Calculated properties

[r2SCAN+rVV10] tetradymite (Bi2Te2S) (space group R-3m): density = 7.34 g/cm³, cohesive energy = 2.98 eV/atom; vs measured: density 7.332 g/cm³ (tetradymite, natural mineral)
[r²SCAN] C8MnN32Si15 (space group P1, #1): density = 2.32 g/cm³, energy above competing phases = 118 meV/atom, cohesive energy = 5.84 eV/atom
[r2SCAN+rVV10] CsCeZnTe3 (space group Cmcm): volume = 38 Å³ per atom
[r²SCAN] O8Pb2Ti3 (space group C2/m, #12): electronic permittivity by r2SCAN = 5.34
[r2SCAN+U] Al4Ca12Fe3O48Si4YZr8 (space group C2, #5): calculated band gap = 3.2 eV
[HSE06] BeCdP4Sn2 (space group I-4, #82): magnetic moment = 0.0 μB per atom
[r²SCAN] DyGa7La24O48 (space group Cm, #8): density = 6.19 g/cm³, energy above competing phases = 14 meV/atom
[r²SCAN] KMg2Au3 (space group Cmcm): magnetic moment = 0.0 μB per atom
[r²SCAN] InMg7Pr24 (space group P4/mmm, #123): density = 5.87 g/cm³, energy above competing phases = 36 meV/atom, states at Fermi level = 1.07 per eV per atom
[r2SCAN+rVV10] AsGaTe2 (space group R-3m, #166): volume = 26 Å³ per atom
[DD-RSH-CAM with spin-orbit coupling] As2STe2 (space group R-3m, #166): calculated band gap = 0.7 eV
[r²SCAN] ordered Mg0.5Cd0.5 (space group Pmma, #51), (100) surface: surface energy = 0.6 J/m²
[r2SCAN+rVV10] ordered ZnSe0.8S0.2 (space group R3m, #160): magnetic moment = 0.0 μB per atom
[r2SCAN+rVV10] Nb2Se3 (space group P2_1/m, #11): elongation of the equilibrium shape = 1.04, flatness of the equilibrium shape = 2.25, share of the equilibrium shape on its main form of face = 53 %, mean surface energy of the equilibrium shape = 0.577 J/m², formation energy of a 5 nm particle = -0.903 eV per atom, sphericity of the equilibrium shape = 0.77
[LDA] rock-salt LaTe (space group Fm-3m): formation energy = -1.6 eV per atom; vs measured: formation enthalpy -279.2 kJ/mol (298 K, Knudsen effusion mass spectrometry)
[r²SCAN] D019 YAl3 (space group P63/mmc): volume = 20 Å³ per atom
[r2SCAN+rVV10] BiCaSe4Y (space group P2/m, #10): bulk modulus = 45 GPa
[r²SCAN] Cu3Mn4ThO12 (space group Im-3): magnetic moment = 0.6 μB per atom; vs measured: saturation moment per atom 0.47 μB (perovskite-like, powder, neutron diffraction)
[r²SCAN] Li2ZnSiS4 (space group I-4): shear modulus = 24 GPa, Young's modulus = 61 GPa
[r²SCAN] AsFSrZn (space group P4/nmm, #129), (102) surface: surface energy = 0.6 J/m²
[an optimally tuned hybrid (PBE-based)] scheelite-type KO4Tc: tuned share of exact exchange at short range = 25.9 %, spread of the Wannier function that it's tuned on = 2.93 Å²
[r2SCAN+rVV10] ordered Cs0.75Na0.25Te (space group Immm, #71), (103) surface: surface energy = 0.3 J/m²
[r2SCAN, against HSE06's band edges] GeO8Ti3 (space group C222, #21), vanadium dopant on a Ti site: defect's donor level, below the conduction-band bottom = 1.55 eV, defect's acceptor level, above the valence-band top = 3.14 eV, defect's deepest level, from the nearer band edge = 1.55 eV
[r²SCAN] Mg4SrZn (space group Pmma, #51): formation energy = -0.1 eV per atom
[r2SCAN+rVV10] ordered ZnSn0.5Ge0.5P2 (space group I-4, #82): volume = 21 Å³ per atom
[r²SCAN] Mn2Al2Sb (space group C2/m): formation energy = 0.0 eV per atom
[r²SCAN] B2Mo3 (space group P4/mbm, #127), (110) surface: surface energy = 3.2 J/m²
[r2SCAN+rVV10] C3Ga2Zr5 (space group R-3m, #166): density = 6.50 g/cm³, energy above competing phases = 19 meV/atom, cohesive energy = 6.81 eV/atom, states at Fermi level = 0.26 per eV per atom
[PBEsol] Cu2SSe2Sn (space group Cmc2_1, #36): density = 5.57 g/cm³, energy above competing phases = 45 meV/atom, states at Fermi level = 0.03 per eV per atom
[r2SCAN+rVV10] In5P3Te3 (space group Pmm2, #25): shear modulus = 23 GPa, Young's modulus = 60 GPa
[HSE06+D3] Cu2Se2SiTe2Zn (space group C2, #5): volume = 23 Å³ per atom
[r²SCAN] Pt2Bi3Sb (space group P21): formation energy = -0.3 eV per atom